Computed values

HSE06 (partly with r²SCAN force constants) + T-matrix and Boltzmann transport gives Ga(C) in 4H-carborundum (4H, C(h) site, neutral charge state, 1 unpaired electron, directionally averaged) (remark: the same calculation in r2SCAN missed its lab check; leaves out scattering by the defect's spin or reorientation; rough, as its electronic state depends on the k-points) a phonon thermal conductivity at 300 K and a defect density of 1 × 10¹⁷ cm⁻³ of 464 W m-1 K-1, a phononic thermal conductivity at 300 K with 1 × 10¹⁸ defects per cubic centimeter of 416 W m-1 K-1, a lattice thermal conductivity at 300 K for a defect concentration of 1 × 10¹⁹ cm⁻³ of 282 W m-1 K-1 and a κph (T = 300 K, N_def = 1 × 10²⁰ cm⁻³) of 120 W m-1 K-1.
HSE06 (partly with r²SCAN force constants) + T-matrix and Boltzmann transport gives Feᵢ in β-gallium sesquioxide (C2/m) (orientation-averaged, defect charge +3, spin moment 5 μB, concentration 1·10²⁰ cm⁻³, neglecting scattering by free electrons and holes) (remark: the same calculation in r2SCAN missed its lab check on dopants that give free carriers; the defect's scattering is probably a little low; leaves out scattering by the defect's spin or reorientation; rough, as a distortion around the defect is nearly unstable) a lattice thermal conductivity at 300 K with a boundary scattering length of 20 nm of 4.14 W m-1 K-1, a lattice thermal conductivity at 300 K with a boundary scattering length of 100 nm of 5.86 W m-1 K-1 and a lattice thermal conductivity at 300 K with a boundary scattering length of 1000 nm of 8.47 W m-1 K-1.